Relaxed structures from a DFT study of these cases:
- an O vacancy with added H near the interface of amorphous HfO2 on amorphous Al2O3
- an O vacancy near the interface of amorphous HfO2 on amorphous Al2O3

They can include metastable forms and reference structures, such as a clean host or a free molecule. Learned potentials proposed many of the starting structures, and made any amorphous part.

A periodic cell (Al52HHf40O157, charge +3), relaxed in HSE06:
250
Lattice="11 0 0 0 11 0 0 0 23.3476" pbc="T T T"
Al 3.326 7.187 0.016
O 6.641 2.739 0.053
O 0.787 4.532 0.134
Al 7.912 5.729 0.159
Hf 0.102 6.571 0.232
Hf 4.689 2.283 0.441
Hf 1.209 9.523 0.378
O 9.697 3.087 0.495
O 3.787 5.468 0.497
O 2.42 0.195 0.573
O 7.26 7.274 0.702
Hf 8.214 1.837 0.838
Hf 4.557 9.993 0.989
O 1.796 7.608 1.138
O 10.167 8.309 1.14
Hf 8.152 8.976 1.08
O 4.455 7.841 1.321
O 8.66 0.002 1.521
O 0.995 1.962 1.685
O 7.5 4.956 1.697
O 6.376 9.847 1.777
Hf 5.359 5.799 1.857
O 4.433 1.164 2.03
O 5.053 3.762 1.958
O 10.202 5.697 2.02
Hf 0.073 3.797 2.14
O 0.969 9.816 2.405
O 7.114 1.773 2.669
O 3.499 9.953 2.677
Hf 2.36 0.726 2.759
O 1.644 4.404 3.038
Hf 2.924 8.022 3.053
Hf 10.703 8.275 3.168
O 8.466 9.009 3.171
O 3.916 6.292 3.31
Hf 8.438 5.263 3.422
Hf 7.403 10.881 3.357
O 6.583 6.465 3.546
O 9.55 3.499 3.555
Hf 5.279 2.645 3.664
O 1.24 7.134 3.676
O 3.466 1.844 4.141
O 9.443 6.962 4.238
O 1.242 0.881 4.437
O 7.068 3.969 4.372
O 8.957 0.552 4.506
O 4.479 4.247 4.591
Hf 2.559 5.207 4.573
Hf 7.464 7.943 4.743
O 6.396 9.759 4.764
Hf 8.366 2.495 5.039
O 3.216 8.501 4.966
O 10.787 9.136 4.983
O 6.429 1.573 5.173
Hf 10.755 0.099 5.45
O 1.864 3.563 5.583
Hf 5.685 5.58 5.58
O 7.74 6.024 5.753
O 5.771 7.604 5.892
Hf 4.625 9.287 6.015
O 4.14 0.261 6.082
Hf 2.603 1.665 6.064
O 1.27 6.086 6.056
O 10.255 2.085 6.203
O 10.004 5.112 6.198
Hf 10.428 7.194 6.157
O 8.592 8.563 6.273
O 3.778 5.884 6.44
O 1.393 0.052 6.819
O 8.081 3.168 6.915
O 4.29 2.811 6.959
Hf 0.611 4.167 7.021
Hf 5.62 1.249 7.152
O 0.822 8.202 7.375
O 9.87 10.632 7.385
O 7.705 0.827 7.524
O 6.223 5.026 7.492
Hf 8.326 5.086 7.498
Hf 2.53 6.972 7.594
Hf 7.888 9.849 7.572
O 5.845 10.134 7.703
O 1.552 2.463 7.847
O 3.654 8.713 7.837
O 9.447 6.854 7.971
Hf 9.395 1.808 8.068
Hf 0.621 9.996 8.316
O 1.481 5.39 8.42
O 9.994 3.867 8.463
Hf 4.82 4.034 8.55
O 3.81 0.818 8.654
O 5.925 2.347 8.89
O 4.062 5.927 9.29
O 10.925 0.81 9.385
O 8.362 9.319 9.391
Hf 4.272 9.986 9.382
Hf 2.189 1.689 9.593
O 3.183 3.535 9.715
O 8.109 5.371 9.733
O 2.096 10.376 9.73
Hf 9.462 7.481 9.861
O 10.985 8.739 9.915
O 8.867 2.208 10.036
O 5.775 8.471 10.022
O 2.252 7.347 10.058
Hf 2.179 5.251 10.279
O 5.804 0.003 10.443
O 0.777 3.758 10.483
Hf 9.637 4.03 10.523
O 5.703 4.057 10.606
Hf 4.455 7.196 10.843
Hf 5.561 1.978 10.887
O 10.484 6.061 10.905
Al 6.972 5.098 11.127
Hf 7.175 9.64 11.066
O 3.652 9.039 11.235
Hf 10.109 0.875 11.309
O 3.691 1.527 11.268
Hf 1.545 9.029 11.296
O 8.366 7.885 11.492
O 1.241 1.431 11.575
O 8.131 0.347 11.768
O 6.183 6.448 11.98
Al 0.897 3.164 12.138
O 3.252 5.954 12.061
O 10.91 10.142 12.075
O 10.182 2.756 12.174
O 8.233 4.455 12.172
Al 10.711 6.345 12.635
Al 2.685 1.201 12.716
O 6.315 2.151 12.791
O 1.014 7.553 12.771
O 0.708 4.881 12.911
Al 7.492 7.324 12.957
O 6.806 9.08 13.001
O 2.11 10.351 13.145
Al 7.955 1.322 13.343
O 2.227 2.956 13.282
Al 2.462 6.736 13.435
O 9.155 6.36 13.535
H 4.88 5.256 13.618
O 4.117 0.679 13.738
O 9.686 0.678 13.669
Al 0.255 10.598 13.815
O 3.561 8.057 13.945
Al 8.803 4.497 13.954
Al 3.545 9.957 14.228
Al 5.49 1.605 14.273
O 8.516 2.771 14.296
Al 1.426 4.132 14.487
O 4.718 5.54 14.525
O 6.871 0.479 14.564
O 0.834 1.108 14.714
O 6.766 7.228 14.687
Al 6.795 9.709 14.661
Al 10.152 2.037 14.807
O 2.047 5.822 14.91
Al 4.947 7.455 14.94
O 10.604 3.977 15.004
O 10.8 9.581 15.189
O 5.13 9.4 15.257
O 5.027 2.732 15.636
O 8.199 9.136 15.583
O 8.415 5.213 15.682
O 1.941 3.067 15.818
O 3.02 10.691 15.775
Al 2.133 1.247 15.938
Al 8.193 7.264 15.877
Al 4.672 4.5 15.975
O 9.988 7.064 16.237
O 9.732 1.186 16.307
Al 9.323 10.367 16.324
Al 10.26 5.235 16.38
O 4.269 7.096 16.549
Al 0.076 8.444 16.514
Al 2.363 6.233 16.654
O 5.99 4.924 17.014
Al 4.3 10.172 17.004
O 3.328 4.761 17.133
O 1.653 7.856 17.135
O 7.292 2.724 17.18
Al 7.743 4.503 17.186
O 0.835 5.374 17.239
Al 5.566 2.199 17.334
O 5.375 0.502 17.534
Al 8.559 1.587 17.528
Al 2.186 3.409 17.529
O 7.374 7.142 17.503
O 8.007 10.938 17.528
O 2.66 1.639 17.61
O 10.376 9.695 17.617
O 9.589 4.419 17.849
Al 5.547 7.384 17.787
O 5.466 9.123 17.951
O 2.916 10.07 18.18
Al 6.713 10.312 18.564
O 4.863 3.156 18.656
Al 2.112 8.636 18.695
Al 5.724 4.75 18.827
O 1.108 3.541 18.911
O 7.521 4.85 18.97
Al 0.134 5.078 19.012
O 9.077 2.064 19.108
Al 2.762 0.555 19.188
O 5.257 6.422 19.202
Al 8.075 7.232 19.201
Al 10.741 10.411 19.221
O 0.925 0.68 19.445
O 9.761 6.86 19.429
O 7.671 9.005 19.444
Al 8.826 3.794 19.613
O 0.678 8.99 19.66
O 1.19 6.282 19.85
O 3.107 7.948 19.936
O 6.706 0.456 20.055
O 2.827 2.047 20.195
Al 1.081 2.315 20.194
Al 4.086 3.232 20.399
Al 0.036 7.54 20.433
O 9.521 10.85 20.388
Al 8.26 1.274 20.549
O 10.269 4.292 20.506
O 3.824 10.687 20.487
O 5.498 4.475 20.588
Al 2.758 6.335 20.76
O 7.279 7.063 20.856
O 7.922 3.052 20.968
O 3.034 4.56 21.061
Al 3.996 8.947 21.146
Al 5.789 6.161 21.172
Al 7.272 8.817 21.159
Al 5.309 0.356 21.257
O 5.128 2.263 21.487
O 5.685 9.417 21.524
O 4.357 7.032 21.748
Al 6.487 3.532 21.805
O 0.509 2.439 21.876
O 0.066 8.05 22.128
Al 9.578 10.651 22.13
O 8.457 0.985 22.334
Al 10.396 3.896 22.339
O 1.972 6.361 22.38
O 8.429 9.32 22.404
O 6.534 5.194 22.564
O 9.496 5.545 22.732
O 3.128 9.012 22.777
Al 2.539 4.584 22.861
O 0.107 10.973 22.89
O 5.159 0.398 23.037
O 2.836 2.819 23.199
Al 1.356 1.587 23.298

A periodic cell (Al52HHf40O157, charge +3), relaxed in HSE06:
250
Lattice="11 0 0 0 11 0 0 0 23.3476" pbc="T T T"
Al 3.34 7.173 0.013
O 6.646 2.755 0.056
O 0.789 4.522 0.126
Al 7.92 5.747 0.128
Hf 0.124 6.559 0.222
Hf 4.691 2.287 0.43
Hf 1.211 9.491 0.358
O 9.701 3.104 0.497
O 3.795 5.452 0.5
O 2.422 0.174 0.565
O 7.285 7.286 0.697
Hf 8.214 1.857 0.842
Hf 4.573 9.988 0.969
O 10.197 8.297 1.148
Hf 8.19 8.978 1.081
O 1.813 7.584 1.154
O 4.473 7.817 1.318
O 8.662 0.016 1.523
O 0.98 1.94 1.664
O 7.529 4.956 1.666
O 6.391 9.837 1.749
Hf 5.391 5.785 1.815
O 4.445 1.15 2.012
O 5.069 3.757 1.954
O 10.246 5.715 2.036
Hf 0.096 3.78 2.116
O 1.01 9.764 2.406
Hf 2.329 0.666 2.718
O 7.119 1.785 2.688
O 3.538 9.931 2.674
O 1.695 4.389 2.977
Hf 2.975 8 3.041
Hf 10.768 8.181 3.167
O 8.477 9.012 3.166
Hf 7.395 10.876 3.326
Hf 8.465 5.271 3.386
O 3.997 6.289 3.356
O 9.568 3.502 3.54
O 6.641 6.483 3.509
Hf 5.231 2.611 3.649
O 1.319 7.042 3.682
O 3.413 1.789 4.084
O 9.457 6.948 4.241
O 1.164 0.829 4.376
O 7.086 4.009 4.36
O 8.911 0.547 4.525
Hf 2.523 5.204 4.539
O 4.45 4.216 4.557
Hf 7.476 7.979 4.735
O 6.379 9.778 4.736
Hf 8.369 2.506 5.013
O 3.186 8.466 4.973
O 10.785 9.084 4.952
O 6.391 1.617 5.186
Hf 10.703 0.037 5.428
Hf 5.715 5.609 5.414
O 1.775 3.537 5.501
O 7.766 6.081 5.772
O 5.749 7.607 5.815
Hf 2.501 1.59 5.964
Hf 4.603 9.274 6.002
O 4.066 0.225 6.096
O 1.212 6.069 6.11
O 10.269 2.07 6.188
Hf 10.296 7.152 6.211
O 9.983 5.101 6.287
O 8.574 8.603 6.293
O 3.823 5.782 6.478
O 4.11 2.715 6.709
O 1.351 10.966 6.766
O 8.121 3.152 6.899
Hf 0.639 4.097 7.017
Hf 5.559 1.287 7.112
O 6.149 4.975 7.306
O 0.687 8.191 7.4
O 9.832 10.672 7.393
Hf 8.233 5.051 7.524
O 7.636 0.855 7.614
Hf 2.41 7.019 7.587
Hf 7.852 9.882 7.618
O 5.814 10.123 7.669
O 1.573 2.362 7.825
O 3.64 8.681 7.816
Hf 4.385 4.244 7.983
Hf 9.384 1.808 8.063
O 9.317 6.842 8.058
O 2.144 4.975 8.194
Hf 0.588 10.02 8.326
O 10.056 3.85 8.486
O 5.8 2.724 8.581
O 3.966 0.885 8.77
O 10.946 0.805 9.405
O 8.384 9.412 9.435
Hf 4.304 9.94 9.387
O 4.371 5.828 9.511
O 2.016 7.054 9.618
Hf 2.105 1.644 9.657
O 3.472 3.359 9.725
O 7.989 5.145 9.736
O 2.114 10.402 9.678
Hf 9.481 7.566 9.91
O 8.899 2.185 10.034
O 5.823 8.546 10.044
O 0.016 8.781 9.969
Hf 2.403 5.191 10.24
O 5.819 0.088 10.408
Hf 5.155 2.068 10.355
O 0.957 3.724 10.443
Hf 9.647 4.034 10.52
O 10.388 6.056 10.91
Hf 4.716 7.131 10.949
O 3.558 8.843 11.076
Hf 7.185 9.758 11.123
O 5.834 3.715 11.223
Al 7.002 4.953 11.227
Hf 10.083 0.911 11.347
O 3.527 1.332 11.265
Hf 1.511 9.078 11.377
O 8.415 7.996 11.532
O 1.165 1.41 11.644
O 8.135 0.393 11.864
O 3.24 6.036 11.948
O 6.344 6.435 11.966
O 10.207 2.805 12.133
Al 0.928 3.189 12.135
O 10.896 10.145 12.12
O 8.339 4.469 12.241
H 6.19 2.996 12.441
Al 10.752 6.343 12.627
O 1.098 7.524 12.7
Al 2.643 1.183 12.778
O 0.726 4.875 12.892
O 6.347 2.188 13.026
Al 7.573 7.355 12.991
O 6.767 9.091 13.01
O 2.111 10.312 13.158
O 2.237 2.963 13.291
Al 7.965 1.339 13.45
Al 2.593 6.694 13.461
O 9.211 6.415 13.56
O 9.722 0.72 13.695
O 4.088 0.672 13.783
O 3.62 8.086 13.925
Al 0.249 10.615 13.852
Al 8.871 4.52 14.006
Al 3.558 9.942 14.285
Al 5.446 1.564 14.391
O 8.576 2.789 14.355
Al 1.437 4.165 14.495
O 4.541 5.611 14.537
O 6.869 0.455 14.619
O 0.874 1.115 14.72
O 6.779 7.26 14.706
Al 6.764 9.675 14.7
Al 10.196 2.06 14.852
O 1.94 5.888 14.922
O 10.617 4.024 15.016
Al 4.923 7.301 14.955
O 10.791 9.595 15.211
O 5.114 9.45 15.329
O 8.2 9.147 15.605
O 4.973 2.728 15.686
O 8.427 5.243 15.703
O 1.917 3.084 15.831
O 2.993 10.69 15.81
Al 4.657 4.551 15.891
Al 8.188 7.283 15.91
Al 2.158 1.267 15.962
O 9.755 1.196 16.336
O 9.977 7.088 16.284
Al 9.315 10.378 16.349
Al 10.275 5.272 16.413
Al 0.072 8.46 16.537
O 4.217 7.212 16.623
Al 2.383 6.269 16.656
O 5.971 4.937 16.996
Al 4.32 10.163 17.01
O 3.336 4.79 17.127
O 7.277 2.734 17.174
Al 7.72 4.513 17.177
O 1.636 7.879 17.159
O 0.847 5.398 17.272
Al 5.537 2.226 17.353
Al 8.552 1.61 17.53
Al 2.209 3.445 17.531
O 7.357 7.172 17.532
O 8.008 10.96 17.544
O 5.372 0.523 17.56
O 2.684 1.67 17.626
O 10.369 9.709 17.639
Al 5.527 7.426 17.819
O 9.598 4.439 17.87
O 5.477 9.156 18.022
O 2.934 10.084 18.2
Al 6.715 10.349 18.586
O 4.845 3.175 18.677
Al 2.12 8.656 18.701
Al 5.706 4.769 18.809
O 1.136 3.553 18.925
O 7.503 4.844 18.959
Al 0.158 5.079 19.019
O 9.063 2.091 19.111
Al 2.781 0.57 19.188
O 5.25 6.437 19.223
Al 8.081 7.287 19.209
Al 10.749 10.431 19.227
O 0.939 0.695 19.438
O 9.755 6.904 19.459
O 7.688 9.048 19.475
Al 8.828 3.824 19.604
O 0.692 9.017 19.679
O 1.187 6.293 19.875
O 3.106 7.957 19.948
O 6.714 0.485 20.081
O 2.838 2.044 20.224
Al 1.096 2.319 20.192
Al 4.093 3.241 20.401
Al 0.047 7.565 20.44
O 9.539 10.89 20.398
O 10.277 4.307 20.506
O 3.835 10.693 20.504
Al 8.27 1.306 20.558
O 5.508 4.485 20.588
Al 2.763 6.341 20.761
O 7.281 7.082 20.863
O 7.95 3.088 20.995
O 3.04 4.565 21.066
Al 5.787 6.175 21.149
Al 4.004 8.955 21.148
Al 7.278 8.834 21.18
Al 5.316 0.371 21.263
O 5.134 2.28 21.5
O 5.69 9.422 21.558
Al 6.491 3.552 21.805
O 4.359 7.033 21.754
O 0.501 2.435 21.868
O 0.111 8.07 22.146
Al 9.588 10.678 22.132
O 8.463 1.005 22.347
Al 10.392 3.893 22.321
O 1.981 6.352 22.39
O 8.457 9.333 22.408
O 6.516 5.216 22.576
O 9.51 5.556 22.729
O 3.134 9 22.786
Al 2.544 4.573 22.856
O 0.119 10.975 22.899
O 5.17 0.409 23.039
O 2.83 2.807 23.199
Al 1.35 1.566 23.278

A periodic cell (Al52HHf40O157, charge +2, net moment 1 μB), relaxed in HSE06:
250
Lattice="11 0 0 0 11 0 0 0 23.3476" pbc="T T T"
O 0.774 4.51 0.154
Hf 0.066 6.548 0.232
Hf 1.198 9.496 0.337
Hf 4.714 2.29 0.437
O 2.423 0.166 0.539
O 9.692 3.062 0.512
O 3.776 5.463 0.516
O 7.152 7.245 0.629
Hf 8.187 1.831 0.793
Hf 4.534 9.985 0.965
O 1.763 7.599 1.144
Hf 8.09 8.932 1.066
O 10.082 8.232 1.155
O 4.429 7.832 1.311
O 8.608 10.975 1.465
O 7.48 4.971 1.589
O 1.012 1.942 1.679
Hf 5.362 5.824 1.843
O 6.337 9.818 1.792
O 5.075 3.762 1.945
O 4.417 1.161 2.01
O 10.19 5.641 2.011
Hf 0.084 3.767 2.147
O 0.924 9.827 2.362
O 7.08 1.761 2.616
Hf 2.366 0.721 2.75
O 3.471 9.943 2.651
Hf 2.909 8.013 3.046
O 1.647 4.406 3.05
Hf 10.686 8.315 3.155
O 8.459 9.02 3.16
Hf 8.446 5.265 3.31
O 3.922 6.298 3.319
Hf 7.412 10.884 3.34
O 9.552 3.494 3.54
O 6.617 6.468 3.511
Hf 5.29 2.647 3.653
O 1.214 7.163 3.685
O 3.482 1.837 4.137
O 9.437 6.956 4.21
O 7.096 3.984 4.339
O 1.252 0.878 4.427
O 8.97 0.579 4.483
O 4.499 4.247 4.59
Hf 2.583 5.196 4.584
Hf 7.483 7.94 4.738
O 6.415 9.773 4.761
O 3.229 8.525 4.949
Hf 8.388 2.522 5.043
O 10.777 9.16 4.977
O 6.45 1.598 5.162
Hf 10.766 0.12 5.455
O 1.886 3.558 5.587
Hf 5.708 5.582 5.586
O 7.746 6.057 5.781
O 5.768 7.605 5.855
Hf 4.641 9.295 6.007
O 4.159 0.267 6.093
Hf 2.626 1.669 6.075
O 1.303 6.089 6.054
Hf 10.466 7.195 6.132
O 10.286 2.098 6.2
O 10.035 5.116 6.191
O 8.61 8.576 6.263
O 3.803 5.878 6.459
O 1.416 0.06 6.812
O 4.31 2.802 6.949
O 8.121 3.188 6.921
Hf 0.635 4.168 7.031
Hf 5.654 1.252 7.146
O 0.858 8.222 7.352
O 9.906 10.652 7.412
O 7.74 0.838 7.493
O 6.25 5.018 7.482
Hf 8.361 5.112 7.493
Hf 2.549 6.991 7.612
Hf 7.921 9.857 7.567
O 5.877 10.144 7.695
O 3.679 8.736 7.829
O 1.591 2.471 7.868
O 9.516 6.868 7.956
Hf 9.423 1.822 8.077
Hf 0.665 10.005 8.324
O 1.491 5.399 8.418
O 10.046 3.866 8.476
Hf 4.843 4.037 8.536
O 3.844 0.837 8.702
O 5.963 2.351 8.868
O 4.116 5.938 9.299
O 0.016 0.849 9.396
O 8.387 9.296 9.373
Hf 4.302 9.99 9.397
Hf 2.224 1.708 9.638
O 3.209 3.547 9.695
O 8.141 5.428 9.678
O 2.125 10.384 9.75
Hf 9.493 7.457 9.872
O 0.006 8.744 9.913
O 8.905 2.192 10.029
O 2.275 7.374 9.981
O 5.781 8.503 10.018
Hf 2.236 5.271 10.267
O 5.856 0.023 10.445
Hf 9.684 4.035 10.545
O 0.846 3.836 10.617
O 5.722 4.064 10.562
Hf 5.614 1.997 10.881
Hf 4.481 7.216 10.858
Al 6.982 5.129 11.045
O 10.462 6.058 11.001
Hf 7.232 9.659 11.061
O 3.658 9.05 11.248
Hf 10.205 0.903 11.317
O 3.748 1.601 11.336
Hf 1.549 9.011 11.306
O 8.376 7.889 11.47
O 1.309 1.496 11.661
O 8.271 0.295 11.8
O 6.191 6.474 11.904
O 8.229 4.424 12.042
O 3.187 5.996 12.028
O 10.213 2.782 12.138
O 10.974 10.153 12.086
Al 0.922 3.239 12.298
O 6.451 2.068 12.746
Al 2.757 1.234 12.796
Al 10.669 6.305 12.756
O 0.992 7.55 12.783
Al 7.487 7.315 12.931
O 6.821 9.073 12.967
O 0.699 4.891 13.145
O 2.144 10.395 13.187
Al 8.121 1.328 13.352
O 2.243 2.946 13.482
Al 2.46 6.758 13.462
O 9.034 6.369 13.567
O 4.216 0.598 13.743
O 9.88 0.782 13.672
H 5.501 5.342 13.792
Al 0.332 10.626 13.837
Al 8.192 4.527 13.915
O 3.632 8.06 13.878
Al 5.64 1.472 14.215
Al 3.626 9.9 14.177
O 8.644 2.827 14.295
O 4.757 5.553 14.4
O 7.045 0.41 14.534
Al 6.862 9.637 14.647
Al 1.633 4.222 14.708
O 6.764 7.261 14.668
O 0.926 1.112 14.928
Al 10.262 2.117 14.923
Al 4.953 7.425 14.94
O 2.108 5.998 15.014
O 10.867 9.601 15.205
O 5.199 9.393 15.251
O 0.01 3.738 15.394
O 5.252 2.602 15.524
Al 4.651 4.279 15.634
O 8.26 9.096 15.585
O 8.433 5.141 15.793
Al 8.251 7.191 15.809
O 3.027 10.423 15.77
O 2.942 3.88 16.02
Al 1.984 0.714 16.21
O 10.023 7.01 16.183
O 9.668 1.17 16.305
Al 9.305 10.362 16.349
Al 10.289 5.131 16.445
Al 0.075 8.399 16.501
O 4.304 7.12 16.563
Al 2.398 6.259 16.847
O 5.715 4.789 16.99
Al 4.335 10.157 17.002
O 1.65 7.904 17.179
Al 5.544 2.234 17.305
Al 7.521 4.659 17.28
O 0.837 5.45 17.28
O 7.253 2.803 17.39
O 7.343 7.042 17.387
O 5.311 0.549 17.504
O 2.486 1.631 17.546
Al 8.534 1.612 17.552
O 10.385 9.687 17.609
O 7.985 10.941 17.556
Al 5.615 7.472 17.737
Al 2.603 3.458 17.788
O 9.707 4.376 17.967
O 5.459 9.174 17.961
O 3.211 5.266 18.185
O 2.855 10.124 18.169
O 4.405 3.103 18.464
Al 4.924 4.939 18.617
Al 6.751 10.257 18.61
Al 2.076 8.662 18.718
O 1.215 3.515 18.91
Al 0.214 5.003 18.983
O 7.635 5.081 19.018
O 9.161 2.014 19.112
O 5.411 6.57 19.192
Al 7.967 6.956 19.239
Al 10.684 10.374 19.23
Al 2.685 0.517 19.271
O 7.566 8.854 19.416
O 0.851 0.661 19.459
Al 8.856 3.817 19.547
O 9.68 6.933 19.487
O 0.66 8.996 19.704
O 1.082 6.258 19.938
O 3.07 7.919 19.919
O 6.696 0.415 20.056
Al 0.961 2.325 20.188
O 2.728 1.983 20.261
O 5.343 4.435 20.332
Al 3.953 3.192 20.447
O 9.446 10.764 20.381
Al 8.26 1.261 20.506
O 10.32 4.152 20.528
Al 10.962 7.545 20.455
O 3.794 10.636 20.494
Al 2.677 6.288 20.73
O 7.835 3.027 20.807
Al 5.755 6.112 21.028
O 7.29 6.999 20.994
O 2.96 4.519 21.124
Al 7.259 8.746 21.15
Al 3.992 8.872 21.132
Al 5.296 0.293 21.247
O 5.08 2.232 21.419
O 5.669 9.383 21.518
Al 6.413 3.482 21.642
O 4.329 6.973 21.698
O 0.507 2.391 21.917
Al 9.543 10.627 22.13
O 0.054 8.064 22.164
O 8.484 1.017 22.288
Al 10.403 3.855 22.354
O 6.439 5.098 22.408
O 1.95 6.349 22.4
O 8.379 9.315 22.413
O 9.468 5.514 22.709
O 3.125 8.976 22.762
Al 2.519 4.577 22.9
O 0.078 10.933 22.883
O 5.172 0.393 23.025
O 2.853 2.809 23.221
Al 1.378 1.565 23.293
O 6.641 2.723 23.29
Al 7.811 5.721 23.338
Al 3.311 7.164 23.345
